r2SCAN+rVV10 gives Mo$_{2}$S$_{7}$SeTa$_{2}$ (#156) an E$_{form}$ of -0.96 eV per atom.
HSE gives CGaHf$_{2}$ (#160) an E$_{form}$ of -0.83 eV per atom.
r²SCAN predicts that Al$_{2}$O$_{6}$Sr$_{3}$ (#139) has an E$_{form}$ of -3.22 eV per atom. Measurements on Al2O6Sr3 (Pa-3) find a formation enthalpy of -3544.7 kJ/mol (298 K).
TM gives AlCu$_{2}$Ni (#123) (remark: doubtful: it includes the strain energy of another functional's geometry) an E$_{form}$ of -0.28 eV per atom.
GGA-PBEsol predicts that CuMg$_{2}$Si$_{2}$ (#127) has an E$_{form}$ of -0.08 eV per atom.
GGA-PBEsol gives Ag2CdSnTe3Se (Cm) an E$_{form}$ of -0.18 eV per atom.
r²SCAN gives F$_{4}$Fr$_{5}$H (#87) an E$_{form}$ of -2.25 eV per atom.
r²SCAN gives Ag$_{4}$Cl$_{5}$Na (#139) an E$_{form}$ of -0.93 eV per atom.